{"formula": "In2AlAsTe3", "sg": "Pmm2", "xc": "r²SCAN with spin-orbit coupling", "uniaxial spin fraction at the CB edge (r2SCAN) [%]": 50, "spin splitting at the bottom of the conduction band with the r2SCAN meta-GGA [meV]": 29, "uniaxial share of the spin texture around the valence band maximum, calculated with r2SCAN [%]": 83, "r2SCAN spin splitting at the valence band maximum [meV]": 60, "Rashba parameter at the conduction band minimum (r2SCAN) [eV Å]": 0.65}